Calculated properties

crystal & symmetry & system & functional & result \\
\hline
Ba1 Sc2 Te4 & Pnma & - & HSE06 & calculated VBM–CBM gap 1.05 eV \\
Ga12 Ni1 Pr2(110) slab & P4/nbm & spin polarisation off & r2SCAN & E_surf 0.94 J/m² \\